Calculations on the gas-phase dissociative ionization e⁻ + PdH(hfac) → Pd(hfac)⁺ + H + 2 e⁻ (hfac: hexafluoroacetylacetonato) with PBE0-D3(BJ)//ωB97X-D3(BJ) (remark: not checked against measurements) yield a reaction threshold energy from thermochemistry at 0 K of 10.73 eV.
Calculations on the gas-phase dissociative ionization e⁻ + CoCp(CO)(NCMe) → CoCp(CO) + MeCN⁺ + 2 e⁻ (NCMe: acetonitrile) with r²SCAN-D4//ωB97X-D3(BJ) (remark: not checked against measurements; the double hybrid and the other functionals disagree; a ground state's spin is unsure) yield a reaction threshold energy from thermochemistry at 0 K of 12.57 eV.
With B2GP-PLYP-D3(BJ)//ωB97X-D3(BJ), we obtain for the gas-phase dissociative ionization e⁻ + BH(iPr)2 → B(iPr)2 + H⁺ + 2 e⁻ (remark: not checked against measurements) a reaction threshold energy from thermochemistry at 0 K of 17.93 eV.
With B2GP-PLYP-D3(BJ)//ωB97X-D3(BJ), we obtain for the gas-phase dissociative electron attachment e⁻ + Te(tBu)Cl → TeCl + tBu⁻ (remark: not checked against measurements) a reaction threshold energy from thermochemistry at 0 K of 2.24 eV.
Calculations on the gas-phase dissociative electron attachment e⁻ + Sb(NMe2)3 → Sb(NMe2)2⁻ + NMe2 with CCSD(T)//ωB97X-D3(BJ) (remark: not checked against measurements) yield a reaction threshold energy from thermochemistry at 0 K of 1.28 eV.
With B2GP-PLYP-D3(BJ)//ωB97X-D3(BJ), we obtain for the gas-phase dissociative ionization e⁻ + YCp2H → YCpH⁺ + Cp + 2 e⁻ (remark: not checked against measurements) a reaction threshold energy from thermochemistry at 0 K of 10.18 eV.
With PBE0-D3(BJ)//ωB97X-D3(BJ), we obtain for the gas-phase dissociative electron attachment e⁻ + Ni(OH)(hfac) → Ni(hfac)⁻ + OH (hfac: hexafluoroacetylacetonato) (remark: not checked against measurements; the double hybrid and the other functionals disagree; a ground state's spin is unsure) a reaction threshold energy from thermochemistry at 0 K of 1.85 eV.
Calculations on the gas-phase dissociative electron attachment e⁻ + Hf(OMe)4(NMe3) → Hf(OMe)3(NMe3) + OCH3⁻ with r²SCAN-D4//ωB97X-D3(BJ) (remark: not checked against measurements) yield a reaction threshold energy from thermochemistry at 0 K of 3.53 eV.
With B2GP-PLYP-D3(BJ)//ωB97X-D3(BJ), we obtain for the gas-phase dissociative electron attachment e⁻ + Zr(OMe)4(PH3) → Zr(OMe)3(PH3)⁻ (as loosely held pieces) + OCH3 (remark: not checked against measurements) a reaction threshold energy from thermochemistry at 0 K of 4.62 eV.
With ωB97M-V//ωB97X-D3(BJ), we obtain for the gas-phase ion-pair formation e⁻ + Me2NNH2 → NMe2⁺ (rearranged) + NH2⁻ + e⁻ (parent molecule: 1,1-dimethylhydrazine) (remark: not checked against measurements) a reaction threshold energy from thermochemistry at 0 K of 7.68 eV.
Calculations on the gas-phase dissociative electron attachment e⁻ + V(NtBu)Cl3 → V(NtBu)Cl2⁻ + Cl with ωB97M-V//ωB97X-D3(BJ) (remark: not checked against measurements) yield a reaction threshold energy from thermochemistry at 0 K of 0.86 eV.
With r²SCAN-D4//ωB97X-D3(BJ), we obtain for the gas-phase dissociative ionization e⁻ + LaH(iPr)2 → La(iPr)2 + H⁺ + 2 e⁻ (remark: not checked against measurements) a reaction threshold energy from thermochemistry at 0 K of 16.48 eV.
With B2GP-PLYP-D3(BJ)//ωB97X-D3(BJ), we obtain for the gas-phase dissociative ionization e⁻ + CrCp(NH2) → CrCp⁺ + NH2 + 2 e⁻ (remark: not checked against measurements) a reaction threshold energy from thermochemistry at 0 K of 9.96 eV.
With B2GP-PLYP-D3(BJ)//ωB97X-D3(BJ), we obtain for the CF3⁺ + NbCl4 + 2e⁻ fragmentation channel of gas-phase Nb(CF3)Cl4 under electron impact (remark: not checked against measurements) a reaction threshold energy from thermochemistry at 0 K of 10.61 eV.
With B2GP-PLYP-D3(BJ)//ωB97X-D3(BJ), we obtain for gas-phase dissociative attachment (e + Cr(CO)4(PH3) → CO + Cr(CO)3(PH3)⁻) (remark: not checked against measurements; the double hybrid and the other functionals disagree; spin-contaminated) a reaction threshold energy from thermochemistry at 0 K of 1.23 eV.
Calculations on the gas-phase ion-pair formation e⁻ + TeH(NMe2) → TeH⁻ + NMe2⁺ (rearranged) + e⁻ with ωB97M-V//ωB97X-D3(BJ) (remark: not checked against measurements) yield a reaction threshold energy from thermochemistry at 0 K of 5.40 eV.
With CCSD(T)//ωB97X-D3(BJ), we obtain for the gas-phase dissociative ionization e⁻ + LaH(iPr)2 → LaH(iPr)⁺ + iPr + 2 e⁻ (remark: not checked against measurements) a reaction threshold energy from thermochemistry at 0 K of 7.50 eV.
With ωB97M-V//ωB97X-D3(BJ), we obtain for the gas-phase dissociative ionization e⁻ + Cu(nacnac)(OH2) → Cu(nacnac) + H2O⁺ + 2 e⁻ (nacnac: N,N'-dimethyl-2,4-pentanediiminato) (remark: not checked against measurements) a reaction threshold energy from thermochemistry at 0 K of 12.80 eV.
Calculations on the gas-phase dissociative ionization e⁻ + FeCp(SiH3)(CO)2 → Fe(SiH3)(CO)2⁺ (rearranged) + Cp + 2 e⁻ with r²SCAN-D4//ωB97X-D3(BJ) (remark: not checked against measurements; the double hybrid and the other functionals disagree) yield a reaction threshold energy from thermochemistry at 0 K of 11.95 eV.
With CCSD(T)//ωB97X-D3(BJ), we obtain for the gas-phase dissociative ionization e⁻ + ScCl2(NMe2) → ScCl(NMe2) + Cl⁺ + 2 e⁻ (remark: not checked against measurements) a reaction threshold energy from thermochemistry at 0 K of 18.34 eV.
With r²SCAN-D4//ωB97X-D3(BJ), we obtain for the gas-phase dissociative electron attachment e⁻ + Y(NMe2)2(OH) → Y(NMe2)(OH)⁻ + NMe2 (remark: not checked against measurements) a reaction threshold energy from thermochemistry at 0 K of 2.66 eV.
Calculations on the gas-phase dissociative electron attachment e⁻ + NbPhF4 → NbF4 + Ph⁻ with r²SCAN-D4//ωB97X-D3(BJ) (remark: not checked against measurements) yield a reaction threshold energy from thermochemistry at 0 K of 1.95 eV.
Calculations on the gas-phase ion-pair formation e⁻ + PMe2(tBu) → PMe(tBu)⁺ + CH3⁻ + e⁻ with B2GP-PLYP-D3(BJ)//ωB97X-D3(BJ) (remark: not checked against measurements) yield a reaction threshold energy from thermochemistry at 0 K of 10.39 eV.
Calculations on the gas-phase reaction e + HfF4(C2H4) → HfF3(C2H4) + F⁺ + 2e with CCSD(T)//ωB97X-D3(BJ) (remark: not checked against measurements) yield a reaction threshold energy from thermochemistry at 0 K of 23.55 eV.